First-principles data

When Al4NP2Sb (P-4m2) is calculated with hybrid DFT (HSE06), the elastic Debye temperature θD is 478.9 K.
We ran optB88-vdW on AsBr6Li2Rb (R-3) and found that its elastic Debye temperature θD is 164.7 K.
We ran DFT (PBEsol) on VRh (P4/mmm) and found that its elastic Debye temperature θD is 473.2 K.
When ordered In0.5Ga0.5Sb0.25As0.75 (P3m1) is calculated with DFT (PBEsol), the elastic Debye temperature θD is 254.6 K.
We ran DFT (r2SCAN) on Ca3Cu2Mg2P4 (P-3m1) and found that its elastic Debye temperature θD is 485.9 K.
We ran WC on I2KTl (R3m) and found that its elastic Debye temperature θD is 102.0 K.
We ran DFT (r2SCAN) on O8PbSi2Sn (P2/m) and found that its elastic Debye temperature θD is 629.2 K.
We ran DFT (PBEsol) on MgS2 (Pnnm) and found that its elastic Debye temperature θD is 433.7 K.
We ran DFT (PBEsol) on Br4CsOV (C2) and found that its elastic Debye temperature θD is 106.9 K.
When Y4ScAlN6 (C2/m) is calculated with PET-OMat-S+D3(BJ) (machine-learned potential), the elastic Debye temperature θD is 633.0 K.
When Cu3Nb2 (Immm) is calculated with DFT (PBEsol), the elastic Debye temperature θD is 290.7 K.
We ran DFT (PBEsol) on AuCaInPt (R3m) and found that its elastic Debye temperature θD is 190.8 K.
We ran DFT (PBEsol) on AlAuCaMg (Cmc21) and found that its elastic Debye temperature θD is 272.8 K.
We ran DFT (PBEsol) on Mg4ZnSe5 (I-4m2) and found that its elastic Debye temperature θD is 245.5 K.
We ran DFT (PBEsol) on Sc3InS6 (R3) and found that its elastic Debye temperature θD is 359.5 K.
We ran hybrid DFT (HSE06) on C2HfSc2 (Immm) and found that its elastic Debye temperature θD is 556.1 K.
We ran DFT (PBEsol) on BaMgSe4Sn (P4/nbm) and found that its elastic Debye temperature θD is 175.3 K.
We ran DFT (PBEsol) on NbVW2 (P4/mmm) and found that its elastic Debye temperature θD is 314.2 K.
We ran DFT (PBEsol) on ordered Ta0.5Nb0.5N (Pmm2) and found that its elastic Debye temperature θD is 680.2 K.
When Al3B2N3P2 (R3m) is calculated with DFT (PBEsol), the elastic Debye temperature θD is 619.0 K.
We ran DFT (PBEsol) on ordered Al0.5Ga0.5TaO4 (Cm) and found that its elastic Debye temperature θD is 483.0 K.
We ran DFT (PBEsol) on LuTaO4 (C2/m) and found that its elastic Debye temperature θD is 330.6 K.
We ran DFT (PBEsol) on ordered ZrPtGe0.5Si0.5 (R3m) and found that its elastic Debye temperature θD is 324.7 K.
We ran PET-OMAD-S (machine-learned potential) on BiLuO8V2 (I-4m2) and found that its elastic Debye temperature θD is 371.4 K.
When LaY3Se8 (Cm) is calculated with DFT (r2SCAN), the elastic Debye temperature θD is 233.1 K.
We ran DFT (PBEsol) on BGaLi2Te4 (I-4) and found that its elastic Debye temperature θD is 197.9 K.
When ZrWO4 (Pc) is calculated with PET-MAD-S 1.6 (machine-learned potential), the elastic Debye temperature θD is 464.6 K.
We ran DFT (r2SCAN) on Ir5Si (Cmmm) and found that its elastic Debye temperature θD is 375.2 K.
When Al4O10SiZr (Amm2) is calculated with rigid-ion Morse (force field), the elastic Debye temperature θD is 637.4 K.
We ran PET-OMAD-S+D3(BJ) (machine-learned potential) on ZnSiPSb (I212121) and found that its elastic Debye temperature θD is 323.6 K.
We ran PET-MAD-S 1.6 (machine-learned potential) on ordered Rb0.25K0.75IBr0.5Cl0.5 (P1) and found that its elastic Debye temperature θD is 123.4 K.
When ordered BaLaAgSe0.5S2.5 (Cm) is calculated with DFT (PBEsol), the elastic Debye temperature θD is 236.5 K.